Calculated properties

Q: What does transition-state theory on optB88-vdW//r2SCAN+rVV10 give for the reaction MoCl5 → MoCl4* + Cl* at a full inhibitor layer of aniline (bound by aniline → C6H6N* + ½ H2; 4.0 per nm²), less one molecule per cell, on Ru(0001) surface covered by a quarter monolayer of oxygen on hcp sites in a (2×2) pattern (in-plane cell area 1.76 nm², pressure of the gas 10 Pa) (remark: not checked against measurements; with estimated vibrations)?
A: The Arrhenius activation energy of the reaction from the adsorbed state at 400 °C is 0.74 eV, the base-10 logarithm of the unimolecular rate constant from the adsorbed state in s⁻¹ at 400 °C is 7.7, the base-10 logarithm of the reverse rate coefficient in s⁻¹ at 400 °C is 12.3 and the log10(r_fwd / s⁻¹) per site at 400 °C, reverse reaction neglected is 4.1.

Task: estimate the transition-state theory on HSE06-D3(BJ)//r2SCAN+rVV10 result for tricarbonyl(2,3-dimethylbutadiene)ruthenium adsorbed on hydroxylated monoclinic HfO2(-111) surface with 2.3 terminal and 2.3 bridging OH groups per nm² (in-plane cell area 1.31 nm², pressure of the gas 10 Pa) (remark: not checked against measurements).
Answer: log10 θ_eq of the intact molecule at 250 °C, neglecting reactions -5.0

Q: What does rev-vdW-DF2//r2SCAN+rVV10 give for a full inhibitor layer of 1-hexene (bound by BuCHCH2 → C6H11* + ½ H2) on bare TiN(100) (1.78 nm² cell, 3.4 molecules per nm²) (remark: r2SCAN+rVV10 missed its lab check on layers' densities and losses; its electronic state is in doubt; the full layer is unfavourable at 200 °C and 100 Pa; this layer may not form)?
A: The average reaction energy per molecule is -0.40 eV.

Q: What does transition-state theory on optB88-vdW//r2SCAN+rVV10 give for the reaction [C4H7O]* + Mo(cht)(CO)3 → [C4H7O]Mo(cht)(CO)2* + CO (Mo(cht)(CO)3 = tricarbonyl(cycloheptatriene)molybdenum) at a full inhibitor layer of butanal (bound by butanal → C4H7O* + ½ H2; 4.0 per nm²), less one molecule per cell, on bare W(110) (1.48 nm² cell, gas at 10 Pa) (remark: not checked against measurements; a spectator ligand has slipped on or left its metal; an unconfirmed saddle; with estimated vibrations)?
A: The base-10 logarithm of the unimolecular rate constant from the adsorbed state in s⁻¹ at 250 °C is -4.6.

Q: What does HSE06-D3(BJ)//r2SCAN+rVV10 give for the reaction Mo(PhEt)2 → Mo(PhEt)* + PhEt (Mo(PhEt)2 = bis(ethylbenzene)molybdenum) on hydroxylated α-cristobalite SiO2(101) (4.9 single silanols/nm²) (surface cell area 1.63 nm²) (remark: not checked against measurements)?
A: The reaction energy to the fully separated products, referenced to the separated reactants is 2.27 eV.